Compound & Space group & Case & Theory & Remark & Result \\
\hline
CaAuCuGe$_{2}$(100) slab & I$\bar{4}$m2 & 10.6 Å thick & r²SCAN & - & surface energy 1.01 J/m2 \\
Sn$_{2}$Ge$_{6}$Se$_{6}$TeS & Imm2 & - & HSE06 & doubtful: the cell and its end members may not have kept one structure & energy of mixing from SnGe3Se3Te and SnGe3Se3S in the Amm2 structure 4.949 meV/atom \\